Calculated properties

formula  symmetry  case  theory  remark  result
In5AlSb6  P-4m2  -  r2SCAN+SOC  -  calculated gap between the highest occupied and lowest unoccupied levels 0.092 eV
rock salt ZrN  -  Re-on-Zr substitution (ReZr), sublattice concentration 1/16  TM  doubtful: it includes the strain energy of another functional's geometry  substitutional energy 5.20 eV